Calculated properties

[r²SCAN+rVV10] amorphous InGaZnO4, one Ne atom, at one cell's bottleneck, in a ring of 2 Ga, 1 In, 2 Zn and 5 O atoms, centred 0.91 Å from the nearest atom of the undisturbed glass, closest contact Ne to Zn 2.15 Å, at the transition state (remark: a learned potential made the glass; bonds of the glass change; the top is approximate, as no saddle converged): atoms-in-molecules (AIM) charge on neon = -0.05 e, maximum host-atom displacement = 1.47 angstrom, ΔE_strain of the amorphous host = 1.46 eV